Compound  Symmetry  System  Functional  Result
Mg2ZnWN4  I-42m  free carriers (electrons)  HSE06 + SOC  maximum power factor per unit relaxation time (PF/τ) at room temperature 5.5 ×10¹⁰ W/(m K² s); maximum power factor per unit relaxation time (PF/τ) at 600 K 14 ×10¹⁰ W/(m K² s); maximum power factor per unit relaxation time (PF/τ) at 900 K 25 ×10¹⁰ W/(m K² s)
Ba3MgGe2  Ibam  free carriers (electrons)  HSE06 + SOC  maximum PF/τ at room temperature with a Seebeck coefficient of at least 100 μV/K in magnitude 2.8 ×10¹⁰ W/(m K² s); maximum PF/τ at 600 K with a Seebeck coefficient of at least 100 μV/K in magnitude 24 ×10¹⁰ W/(m K² s)
Pt3Sb  I4/mmm  holes  HSE06 + SOC  maximum power factor per unit relaxation time (PF/τ) at 600 K 0.066 ×10¹⁰ W/(m K² s); maximum power factor per unit relaxation time (PF/τ) at 900 K 0.54 ×10¹⁰ W/(m K² s)
BaNb2O6  Pbam  holes  HSE06 + SOC  maximum power factor per unit relaxation time (PF/τ) at room temperature 15 ×10¹⁰ W/(m K² s); maximum power factor per unit relaxation time (PF/τ) at 600 K 31 ×10¹⁰ W/(m K² s); maximum power factor per unit relaxation time (PF/τ) at 900 K 44 ×10¹⁰ W/(m K² s)